Computed values

crystal; symmetry; method; net spin moment [μB per atom]
Cl6 Ge2 K1 Rb1; No. 11; r²SCAN+rVV10; 0.00
Au2 Cd1 Rb2; No. 15; r2SCAN; 0.00